Compound & Symmetry & Theory & Remark & E$_{form}$ [eV atom⁻¹] \\
\hline
Cs6PAs & P-6m2 & DFT-PBE & - & -0.20 \\
Hf$_{2}$MgO$_{6}$Zn & R3 & DFT-r2SCAN & doubtful: it includes the strain energy of another functional's geometry & -3.21 \\
O$_{5}$SnZn$_{4}$ & R3m & DFT-PBE & - & -1.29 \\
TiNbO4 & Cmmm & DFT-PBE & doubtful: it includes the strain energy of another functional's geometry & -2.76 \\